Simulation summary

Task: estimate the OFR2 result for Ca replacing Hf (Ca_Hf) in Hf1 Ni2 Si2 in I4/mmm, no. 139 (1 in 5).
Answer: electronic density of states near the Fermi level (within about 0.4 eV) 0.569 states/eV per atom